{"formula": "PdZrSi", "sg": "Pnma", "case": "Ge substituting for Si, substitution level 1/8", "xc": "PBEsol", "energy of substitution [eV]": 0.31}
{"formula": "cuprite (Cu₂O)", "case": "Re substituting for Cu, substitution level 1/16", "xc": "r²SCAN", "energy of substitution [eV]": 3.43}
{"formula": "ZnSnSb2", "sg": "I-42d", "case": "Li substituting for Zn, 1 in 8", "xc": "r²SCAN", "energy of substitution [eV]": -0.07}
{"formula": "Ti₂LaSrO₆", "sg": "Pmn2₁", "case": "N substituting for O (site 3 of 4), substitution level 1/24", "xc": "r²SCAN", "energy of substitution [eV]": 2.86}
{"formula": "AlWTi₂", "sg": "Fm3̄m", "case": "Nb substituting for Ti, substitution level 1/16", "xc": "TM", "remark": "doubtful: it includes the strain energy of another functional's geometry", "energy of substitution [eV]": 0.18}
{"formula": "CuPt₇", "sg": "Fm3̄m", "case": "Sc substituting for Pt (next to 12 Pt), substitution level 1/28", "xc": "r²SCAN", "energy of substitution [eV]": -3.87}
{"formula": "Al₃PtTaTi", "sg": "Amm2", "case": "Ir substituting for Pt, substitution level 1/6", "xc": "r2SCAN+rVV10", "energy of substitution [eV]": 0.59}
{"formula": "GaTi₂C MAX phase", "case": "Hf substituting for Ti, substitution level 1/16", "xc": "WC", "remark": "doubtful: it includes the strain energy of another functional's geometry", "energy of substitution [eV]": 0.21}
{"formula": "GdB4", "sg": "P4/mbm", "case": "N substituting for B (site 3 of 3), 1 in 32", "xc": "PBEsol", "energy of substitution [eV]": 1.83}
{"formula": "VMg₂O₄", "sg": "Fd3̄m", "case": "Nb substituting for Mg, substitution level 1/8", "xc": "PBEsol", "energy of substitution [eV]": 1.97}
{"formula": "Mg2Cu3P", "sg": "P63/mmc", "case": "Au substituting for Mg, 1 in 12", "xc": "PBEsol", "energy of substitution [eV]": 0.05}
{"formula": "beta-AlCo", "case": "Ge substituting for Co, substitution level 1/16", "xc": "PBEsol", "energy of substitution [eV]": 2.67}